Computed values

crystal	symmetry	method	remark	net magnetization [μB/atom]
Ag<sub>2</sub>MgSn<sub>2</sub>Cl<sub>8</sub>	C2/m	r2SCAN+rVV10	-	0.00
Zr9Au4C6	I4/mmm	DFT (r2SCAN)	the magnetic order is undecided	0.00
TlPd2O4	I41/a	DFT (r2SCAN)	-	0.00
Na3SeF	Pm-3m	hybrid DFT (HSE06)	-	0.00
MgSnN<sub>2</sub>	P3m1	r2SCAN+rVV10	-	0.00
LuTiO<sub>3</sub>	R-3	DFT (r2SCAN)	the magnetic order is undecided	0.20
Ti<sub>3</sub>CuC<sub>2</sub> MAX phase	-	DFT (PBEsol)	-	0.00
Pd<sub>6</sub>AuAl	P4/mmm	DFT (r2SCAN)	-	0.00
HfNbMoN<sub>3</sub>	R3	DFT (r2SCAN)	-	0.00
BeCoRhO4	P4122	DFT (r2SCAN)	-	0.00
GaSnTaO<sub>6</sub>	P4<sub>2</sub>nm	hybrid DFT (HSE06)	-	0.00
Hf<sub>2</sub>ZrO<sub>5</sub>Se	P2<sub>1</sub>/c	r2SCAN+rVV10	-	0.00
LiBiOTe	P4/nmm	hybrid DFT (HSE06)	-	0.00
Y<sub>2</sub>MgTe<sub>4</sub>	R-3m	r2SCAN+rVV10	-	0.00
MgSe	P4<sub>2</sub>/mnm	DFT (r2SCAN)	-	0.00
BiAsO<sub>3</sub>	P2<sub>1</sub>2<sub>1</sub>2	DFT (r2SCAN)	-	0.00
Be<sub>2</sub>SiC<sub>2</sub>	Pmm2	DFT (r2SCAN)	-	0.00
LiLu<sub>15</sub>Ti<sub>7</sub>MoO<sub>40</sub>	P1	DFT (r2SCAN)	-	0.00
CaBe<sub>2</sub>P<sub>2</sub>	P-3m1	DFT (r2SCAN)	-	0.00
CdIn<sub>2</sub>GeN<sub>4</sub>	Pc	DFT (r2SCAN)	-	0.00
Cu<sub>16</sub>In<sub>8</sub>Al<sub>7</sub>SbS<sub>32</sub>	P-4	r2SCANh	-	0.00
Ge<sub>3</sub>Se<sub>4</sub>Br<sub>4</sub>	P-42m	r2SCAN+rVV10	-	0.00
3R-NbS<sub>2</sub>	R3m	r2SCAN+D4	-	0.00
ScPSe	Pnma	DFT (r2SCAN)	-	0.00